r2SCAN+U predicts that CoRhTeO₆ (P3̄1c, No. 163) has a magnitude of the Co spin magnetic moment with spin-orbit coupling of 2.68 μ_B, a magnitude of the Rh spin magnetic moment with spin-orbit coupling of 0.43 μ_B and a total spin magnetization with SOC of 3.98 μB per formula unit.